oxygen vacancy with F added, close to the interface between SiO2 and Si(001) (model 3), 0.3 angstroms inside the silicon from interface 1 / HSE (remark: one site in one model; not checked against measurements) / binding energy (positive = bound) relative to interstitial F located 8.1 Å into the Si, with the Fermi level at the Si valence band maximum: 1.86 eV / fluorine binding energy relative to its interstitial position 8.1 Å into the silicon (Fermi energy at the centre of the Si band gap, positive if favourable): 1.86 eV / fluorine binding energy relative to its interstitial position 8.1 Å into the silicon (Fermi energy at the conduction-band minimum of Si, positive if favourable): 1.75 eV